compound, system, method, remark, result
clean (0001) face of Al₂O₃ in the alpha phase, "surface Al atom (bonded to 3 O, and to F of the adsorbate; 0.3 Å above the adsorbate-free surface's top heavy atom) beside reacted WF6 (split into F4W (on Al and O) and 2 × F (on Al)), adsorption density 0.73 nm⁻²", r2SCAN ΔSCF on r2SCAN+rVV10 geometries, "its lab check passed, but had no case like this; its calibration, in a metal, may not carry over; other products may be lower", "Al 2p3/2 binding energy (referenced to the vacuum level of the adsorbate-free surface, calibrated to one measured line) 79.21 eV"
bare RuAl(110), "surface Al atom (bonded to 6 Ru and 2 Al, and to Ta of the adsorbate; 0.3 Å below the adsorbate-free surface's top heavy atom) beside intact adsorbed TaCl5, coverage 1.00 per nm²", r2SCAN ΔSCF on r2SCAN+rVV10 geometries, "its lab check passed, but had no case like this; its calibration, in a metal, may not carry over; at best metastable, as a reacted form is lower", aluminum 2p3/2 electron binding energy below the Fermi level after calibration against a single experimental peak 71.32 eV
clean (110) surface of NiAl, "surface Al atom (bonded to 6 Ni and 3 Al, and to F of the adsorbate; 0.1 Å above the adsorbate-free surface's top heavy atom) beside reacted WF6 (split into F5W (on Al and Ni) and F (on Al)), adsorption density 1.08 nm⁻²", RPBE ΔSCF on r2SCAN+rVV10 geometries, "its lab check passed, but had no case like this; its calibration, in a metal, may not carry over; other products may be lower", aluminum 2p3/2 electron binding energy below the Fermi level after calibration against a single experimental peak 72.97 eV
bare Al(111), "surface Al atom (bonded to 6 Al, and to N of the adsorbate; 0.7 Å above the adsorbate-free surface's top heavy atom) beside intact adsorbed SiMe3(NMe2), coverage 0.91 per nm²", PBEsol ΔSCF on r2SCAN+rVV10 geometries, "its lab check passed, but had no case like this", aluminum 2p3/2 electron binding energy below the Fermi level after calibration against a single experimental peak 73.15 eV; ΔEB(Al 2p3/2) relative to the substrate line 0.51 eV
bare AlN(10-10), "surface Al atom (bonded to 3 N, and to N of the adsorbate; level with the adsorbate-free surface's top heavy atom; one of 2 alike) beside reacted SiH(NMe2)3 (split into C4H13N2Si (on Al and N) and C2H6N (on Al)), coverage 1.08 per nm²", r2SCAN ΔSCF on r2SCAN+rVV10 geometries, "its lab check passed, but had no case like this; its calibration, in a metal, may not carry over; other products may be lower", "Al 2p3/2 binding energy (referenced to the vacuum level of the adsorbate-free surface, calibrated to one measured line) 77.65 eV"